{"compound": "AgAl₅", "space_group": "Pmmm", "method": "EAM (force field)", "lowest optical phonon at the zone centre (negative if imaginary) [cm⁻¹]": 68.61}
{"compound": "SnCuS2", "space_group": "Pmna", "method": "GGA-PBEsol", "lowest optical phonon at the zone centre (negative if imaginary) [cm⁻¹]": -89.27}
{"compound": "ordered Sc₀.₅Ga₀.₅N", "space_group": "Pmn2₁", "method": "r²SCAN", "lowest optical phonon at the zone centre (negative if imaginary) [cm⁻¹]": 138.0, "mean lattice thermal conductivity at 300 K [W/(m K)]": 49.94, "mean lattice thermal conductivity at 300 K with a single isotope of each element [W/(m K)]": 51.46}
{"compound": "O₂TeY₂", "space_group": "P-3m1", "method": "MACE-MPA-0 (machine-learned potential)", "lowest optical phonon at the zone centre (negative if imaginary) [cm⁻¹]": 90.70}
{"compound": "Ga₆SSe₅", "space_group": "P3m1", "system": "pressurized to 3 GPa", "method": "rVV10", "lowest optical phonon at the zone centre (negative if imaginary) [cm⁻¹]": 24.44}
{"compound": "Ag₄Ba₃SrTe₆", "space_group": "Cm", "method": "HSE", "lowest optical phonon at the zone centre (negative if imaginary) [cm⁻¹]": 31.33}
{"compound": "Hf3N4", "space_group": "R-3m", "method": "GGA-PBEsol", "lowest optical phonon at the zone centre (negative if imaginary) [cm⁻¹]": 62.78, "mean lattice thermal conductivity at 300 K [W/(m K)]": 8.515, "lattice thermal conductivity across the c axis at 300 K [W/(m K)]": 9.475, "mean lattice thermal conductivity at 300 K with a single isotope of each element [W/(m K)]": 8.545}
{"compound": "Mg2Hg2Se3Te", "space_group": "P3m1", "method": "GGA-PBEsol", "lowest optical phonon at the zone centre (negative if imaginary) [cm⁻¹]": 19.85}
{"compound": "Ge₂Y₃", "space_group": "R-3m", "method": "DFT-LDA", "lowest optical phonon at the zone centre (negative if imaginary) [cm⁻¹]": 73.25}
{"compound": "InOs₂Ta", "space_group": "Fm-3m", "method": "MACE-MPA-0 (machine-learned potential)", "lowest optical phonon at the zone centre (negative if imaginary) [cm⁻¹]": 127.8}
{"compound": "AsBi₂Ca₄Cd₂Sb", "space_group": "Cm", "system": "in the unit cell of Ca₄Zn₂SbAsBi₂", "method": "GGA-PBEsol", "lowest optical phonon at the zone centre (negative if imaginary) [cm⁻¹]": 38.59}
{"compound": "PbTe₂", "space_group": "I4/mcm", "method": "GFN1-xTB (tight binding)", "lowest optical phonon at the zone centre (negative if imaginary) [cm⁻¹]": -54.41}
{"compound": "Ni₂RuW", "space_group": "P4/mmm", "method": "PET-OMat-S (machine-learned potential)", "lowest optical phonon at the zone centre (negative if imaginary) [cm⁻¹]": 115.1}
{"compound": "AlBNSb", "space_group": "Pmm2", "method": "DFT-LDA", "lowest optical phonon at the zone centre (negative if imaginary) [cm⁻¹]": 129.7}
{"compound": "S₃Se₃Sn₂Zr", "space_group": "P3m1", "method": "r2SCAN+D3(BJ)", "lowest optical phonon at the zone centre (negative if imaginary) [cm⁻¹]": 20.59}
{"compound": "Al₂B₃N₅", "space_group": "I-4m2", "system": "pressurized to 2.5 GPa", "method": "GGA-PBEsol", "lowest optical phonon at the zone centre (negative if imaginary) [cm⁻¹]": 206.2}